Simulation summary

Compound  Case  Method  Remark  Result
hydroxylated α-cristobalite SiO2(101) with 4.9 single silanols per nm²  reaction O-H* + Mo(NtBu)2(NMe2)2 → O-Mo(NtBu)(NHtBu)(NMe2)2* (addition across a double bond), A = 1.63 nm² per surface cell  HSE06-D3(BJ)//r2SCAN+rVV10  not checked against measurements  activation energy with respect to the adsorbed reactant 0.45 eV; energy of the transition state above the separated reactants -0.77 eV; reverse barrier 0.53 eV; E_a,overall (largest energy increase from any state to a later one) 0.45 eV
clean Si(001)-2×1  reaction Ge2H6(g) → GeH3* + GeH3* (dissociative adsorption; the two halves go to facing atoms of two dimer rows) at whichever two nearby dimer atoms give the lowest path (bare Si and bare Si), 2.36 nm² cell  r2SCAN+rVV10  this method missed its lab check on barriers; a state with two lone dangling bonds may have a lower, spin-polarized form  activation energy with respect to the adsorbed reactant 0.62 eV; energy of the transition state above the separated reactants -0.09 eV; reverse barrier 2.18 eV; E_a,overall (largest energy increase from any state to a later one) 0.62 eV
clean Si(001)-2×1  reaction SnCl2(g) → SnCl2* (addition to dangling bonds; the Sn atom bridges the two sites) at neighbouring atoms of two dimers in one row (bare Ge and bare Ge), 2.36 nm² cell  HSE06-D3(BJ)//r2SCAN+rVV10  r2SCAN+rVV10 missed its lab check on barriers; a lower path may exist; other bonds change too; the saddle covers only part of the step; the saddle may be that of another motion  activation energy with respect to the adsorbed reactant 0.07 eV; energy of the transition state above the separated reactants -2.50 eV